First-principles data

* Li2NbBiO6(11-20) surface [R-3], 5.3 Å film: SevenNet-l3i5 (machine-learned potential) γ_surf 0.7 J/m2
* TiMoC2(10-10) surface [R-3m], 5.3 Å film: SevenNet-0 (machine-learned potential) γ_surf 3.1 J/m2